CdI2-type HfS2, -3% biaxial strain in the (0001) plane
functional: LDA
mean atomic volume: 19.8 Å^3/atom

TeO2 in Pmc21
functional: PBE+D3(BJ)
D_calc: 5.748 g/cc
a-axis lattice constant: 5.345 Å
lattice parameter c: 7.862 Å
expt.: TeO2 (tetragonal, P41212): density = 5.99 g/cm³ (298 K, X-ray density)